Formula; Space group; Functional; Remark; Energy of mixing from WSiC2 and WTiC2 in the P3m1 structure [meV/atom]
W3TiSi2C6; P31m; DFT (r2SCAN); doubtful: the cell and its end members may not have kept one structure; 215.5
W3Ti2SiC6; P-62m; DFT (LDA); doubtful: it includes the strain energy of another functional's geometry; 36.06